Simulation summary

crystal, symmetry, case, theory, remark, surface energy per unit area [J/m^2]
YNi2Si2, I4/mmm, "(1 0 0) facet, 7.9-Å-thick slab", LDA, -, 2.19
AuAl, P2_1/m, "(1 0 0) facet, 12.8-Å-thick slab", PBE+D3(BJ), doubtful: it includes the strain energy of another functional's geometry, 1.68
TaNb2C3, Immm, "(0 1 0) facet, 6.7-Å-thick slab", PBEsol, -, 1.76
CuSn4AuBi4, C2, "(100) surface, 13.2 Å film", r2SCAN, doubtful: it includes the strain energy of another functional's geometry, 0.35
Ga2AlN3, Imm2, "(0 1 0) facet, 9.5-Å-thick slab", PET-OMat-S (machine-learned potential), -, 1.75
α-cristobalite-like CO2, -, "(1 0 0) facet, 4.1-Å-thick slab", PBE, -, -0.99
RuCuAl4, I422, "(1 0 0) facet, 11.9-Å-thick slab", PET-OMat-S (machine-learned potential), -, 1.57
HgPbSTe, R3m, "(11-20) facet, 9.6-Å-thick slab", PBEsol, -, 0.21
In2AlNSb2, I-4m2, "(1 0 0) facet, 8.2-Å-thick slab", PET-OMAD-S (machine-learned potential), -, 0.43
PdNiSi4, R-3m, "(11-20) surface, 7.9 Å film", r2SCAN, doubtful: it includes the strain energy of another functional's geometry, 0.94
Cs2SnI6, Fm-3m, "(111) surface, 13.9 Å film", PET-OMat-S (machine-learned potential), -, 0.02
B2 AlPd, Pm-3m, "(110) surface, 8.6 Å film", MEAM (force field), -, 1.46
NiCu2, C2/m, "(100) surface, 3.8 Å film", PBE, -, 1.73
marcasite-type RuAs2, Pnnm, "(1 0 0) facet, 13.7-Å-thick slab", PBE, -, 1.96
TiGeSi, C2/c, "(0 0 1) facet, 10.9-Å-thick slab", PET-OMAD-S (machine-learned potential), -, 1.80
IrO2, P42/mnm, "(100) surface, 9.1 Å film", r2SCAN+D3(BJ), -, 2.62
AuCdSn2, P-3m1, "(10-10) surface, 7.8 Å film", PBE, doubtful: it includes the strain energy of another functional's geometry, 0.53
PtNiSi2, Pmc2_1, "(0 1 0) facet, 11.6-Å-thick slab", MACE-MPA-0 (machine-learned potential), -, 1.78
ZrTiO4, P2/c, "(0 0 1) facet, 12.7-Å-thick slab", SevenNet-0 (machine-learned potential), -, 0.93
FeCoNi2B2, Fmm2, "(1 1 0) facet, 5.4-Å-thick slab", PBE, -, 2.43
1T-RhTe2, P-3m1, "(10-10) surface, 16.9 Å film", LDA, doubtful: it includes the strain energy of another functional's geometry, 0.90
Hf4NbC5, I4/mmm, "(1 1 0) facet, 9.1-Å-thick slab", rev-vdW-DF2, doubtful: it includes the strain energy of another functional's geometry, 2.02
PbSnSb2, P-6m2, "(11-20) facet, 7.7-Å-thick slab", LDA, -, 0.41
L12 Pd3Fe, Pm-3m, "(1 1 1) facet, 6.6-Å-thick slab", r2SCAN, doubtful: it includes the strain energy of another functional's geometry, 1.61